First-principles data

* B2NP in P-4m2, +1.2% biaxial strain in the (110) plane: GFN1-xTB (tight binding) V/N 8.9 A^3/atom
* CuGa2Pd in P4/mmm, on the lattice of PdCuAl2: AM05 (remark: doubtful) average vF 10.86 10⁵ m/s
* F5InZr in Imm2: HSE06 hybrid DFT calculated Eg^dir 4.828 eV
* Br3Cd in C2: DFT (PBEsol) average bond length from Br to its 2 closest atoms 2.584 Å